First-principles data

According to DFT-LDA, a slab cut parallel to the (100) plane of TiPd (thickness ~11 Å, Ni replacing the outermost Pd atoms) has an electron work function of 4.27 eV.
At the v2-sregTM level, the (10-10) surface of Mo2PtC [P-3m1] (5.0 Å film) shows an electron work function of 4.36 eV.